acetylacetone (enol) adsorbed on chlorinated α-Al2O3(0001), with 5.1 terminal Cl and 5.1 bridging OH per nm², associative (non-dissociative) adsorption at 0.73 nm⁻²
functional: r²SCAN+rVV10
adsorbate charge state from Bader charge analysis (net charge, electron gain negative): 0.01 e
E_vac(after adsorption) − E_vac(before adsorption): -1.59 eV

adsorbed CH3CCHC on Ir(100)
functional: rev-vdW-DF2
sum of net atomic Bader charges over the adsorbate: -0.39 e
work-function difference between the surface with and without the adsorbate, one adsorbate per 1.19 nm²: -0.64 eV
highest unscaled harmonic adsorbate frequency ω_max: 3022 cm^-1

AlH(CH3)2 adsorbed on Al/Ir-terminated IrAl(110) precovered with 2.9 CH2CHCH2 per nm², 1.02 nm² cell
functional: rev-vdW-DF2
sum of net atomic Bader charges over the adsorbate: 0.36 e
Δφ on adsorption: 0.25 eV
highest unscaled harmonic adsorbate frequency ω_max: 3006 cm^-1

Ni(CH2CHCH2)Cp adsorbed on Al/Ni-terminated NiAl(110) precovered with 22.4 Ni per nm², surface cell area 0.94 nm²
functional: rev-vdW-DF2
sum of net atomic Bader charges over the adsorbate: -0.29 e
Δφ on adsorption: -1.13 eV
highest unscaled harmonic adsorbate frequency ω_max: 3111 cm^-1

AlHI(ads) on Ni2Al3(10-11) with Al termination
functional: rev-vdW-DF2
sum of net atomic Bader charges over the adsorbate: -0.63 e
work-function difference between the surface with and without the adsorbate, one adsorbate per 1.21 nm²: 0.82 eV
highest unscaled harmonic adsorbate frequency ω_max: 1401 cm^-1

Si-terminated NbSi2(10-12) with 11.7 H per nm² preadsorbed plus a further adsorbed H atom, surface cell area 1.53 nm²
functional: rev-vdW-DF2
sum of net atomic Bader charges over the adsorbate: -0.55 e
Δφ on adsorption: -0.07 eV
highest unscaled harmonic adsorbate frequency ω_max: 1339 cm^-1

SiH3SiH2 adsorbed on Si-terminated Mo3Si(110) precovered with 5.9 O per nm², 1.35 nm² cell
functional: rev-vdW-DF2
remark: the layer rearranges into a higher form than its reference, and a lower one may exist; an adsorbate has partly split
sum of net atomic Bader charges over the adsorbate: -0.34 e
Δφ on adsorption: -0.23 eV
highest unscaled harmonic adsorbate frequency ω_max: 2147 cm^-1

SiHI2 adsorbed on Si-terminated CoSi2(111) precovered with 1.3 iPr-amd per nm², 1.49 nm² cell, iPr-amd: N,N'-diisopropylacetamidinate
functional: rev-vdW-DF2
sum of net atomic Bader charges over the adsorbate: -0.29 e
Δφ on adsorption: 0.42 eV
highest unscaled harmonic adsorbate frequency ω_max: 2040 cm^-1

SiH3N(CH3)2 adsorbed on Si-terminated MnP-type RhSi(011) (axes b < a < c) precovered with 12.6 Si per nm², surface cell area 1.58 nm²
functional: rev-vdW-DF2
remark: the search may have missed a lower arrangement of the layer
sum of net atomic Bader charges over the adsorbate: -0.06 e
Δφ on adsorption: -0.77 eV
highest unscaled harmonic adsorbate frequency ω_max: 3011 cm^-1

Si2H6 adsorbed on Ru/Si-terminated CsCl-type RuSi(110) precovered with 6.2 CO per nm², surface cell area 0.97 nm²
functional: rev-vdW-DF2
remark: an adsorbate has partly split; an adsorbed state may be short-lived; it may split as it lands
sum of net atomic Bader charges over the adsorbate: 0.23 e
Δφ on adsorption: -0.29 eV
highest unscaled harmonic adsorbate frequency ω_max: 2160 cm^-1

CH3 adsorbed on Al-terminated γ-TiAl(110) precovered with 17.5 Al per nm², surface cell area 1.37 nm²
functional: rev-vdW-DF2
sum of net atomic Bader charges over the adsorbate: -0.70 e
Δφ on adsorption: 0.00 eV
highest unscaled harmonic adsorbate frequency ω_max: 3011 cm^-1

CH4 adsorbed on a β-Si3N4(10-10) surface terminated with 4.5 NH2 nm⁻² and 4.5 NH nm⁻², associative (non-dissociative) adsorption at 0.76 nm⁻²
functional: r²SCAN+rVV10
adsorbate charge state from Bader charge analysis (net charge, electron gain negative): -0.01 e
E_vac(after adsorption) − E_vac(before adsorption): -0.01 eV

atomic H on Si-terminated tetragonal MoSi2(112) with 4.8 H per nm² preadsorbed, surface cell area 1.65 nm²
functional: rev-vdW-DF2
sum of net atomic Bader charges over the adsorbate: -0.35 e
Δφ on adsorption: -0.03 eV
highest unscaled harmonic adsorbate frequency ω_max: 1726 cm^-1

Mo((CH3)3CN)2Cl2 adsorbed on Mo(110) precovered with 14.3 Zn per nm², surface cell area 1.75 nm²
functional: rev-vdW-DF2
remark: an adsorbed state may be short-lived
sum of net atomic Bader charges over the adsorbate: -0.85 e
Δφ on adsorption: -0.48 eV
highest unscaled harmonic adsorbate frequency ω_max: 3053 cm^-1

Sc(cyclo[CCHCHCHCH])CpCl adsorbed on Sc/Si-terminated ScSi(010) (axes c < a < b)
functional: rev-vdW-DF2
sum of net atomic Bader charges over the adsorbate: -1.22 e
work-function difference between the surface with and without the adsorbate, one adsorbate per 1.6 nm²: 0.12 eV
highest unscaled harmonic adsorbate frequency ω_max: 3160 cm^-1

Ti(NMe2)4 adsorbed on GaN(0001), with NH2 on three in four of the top Ga atoms and NH3 on the rest, associative (non-dissociative) adsorption at 0.95 nm⁻²
functional: r²SCAN+rVV10
remark: the slab has an unscreened polarization field
adsorbate charge state from Bader charge analysis (net charge, electron gain negative): -0.02 e
E_vac(after adsorption) − E_vac(before adsorption): -0.10 eV

EtSH adsorbed on Si(111), with one F on each top Si atom, associative (non-dissociative) adsorption at 0.87 nm⁻²
functional: r²SCAN+rVV10
remark: an idealized termination
adsorbate charge state from Bader charge analysis (net charge, electron gain negative): 0.11 e
E_vac(after adsorption) − E_vac(before adsorption): -0.62 eV

RuH* on Al/Ru-terminated RuAl(110)
functional: rev-vdW-DF2
sum of net atomic Bader charges over the adsorbate: -0.57 e
work-function difference between the surface with and without the adsorbate, one adsorbate per 1.01 nm²: -0.18 eV
highest unscaled harmonic adsorbate frequency ω_max: 1795 cm^-1

AlH(CH3)2 on Al/Sc-terminated Al3Sc(111) with 8.6 preadsorbed Cl atoms/nm², surface cell area 1.16 nm²
functional: rev-vdW-DF2
sum of net atomic Bader charges over the adsorbate: 0.06 e
Δφ on adsorption: -0.13 eV
highest unscaled harmonic adsorbate frequency ω_max: 3040 cm^-1

atomic Cl adsorbed on Si-terminated TaSi2(10-12) precovered with 5.2 Cl per nm², 1.53 nm² cell
functional: rev-vdW-DF2
sum of net atomic Bader charges over the adsorbate: -0.73 e
Δφ on adsorption: 0.19 eV
highest unscaled harmonic adsorbate frequency ω_max: 306 cm^-1

Hf(cyclo[C(CH2)CHCHCHCH])(CH3O)(MeCp)(CH3) adsorbed on Si-terminated HfSi(210) (axes b < c < a)
functional: rev-vdW-DF2
remark: an adsorbate's ring lies on the surface, and has nearly left its metal
sum of net atomic Bader charges over the adsorbate: -0.87 e
work-function difference between the surface with and without the adsorbate, one adsorbate per 2.14 nm²: -0.53 eV
highest unscaled harmonic adsorbate frequency ω_max: 3149 cm^-1

O2 on the (0001) surface of low quartz, α-SiO2, with 9.7 F per nm², associative (non-dissociative) adsorption at 0.70 nm⁻²
functional: r²SCAN+rVV10
adsorbate charge state from Bader charge analysis (net charge, electron gain negative): 0.00 e
E_vac(after adsorption) − E_vac(before adsorption): -0.03 eV
magnitude of the net Hirshfeld spin moment on the adsorbate: 1.99 μB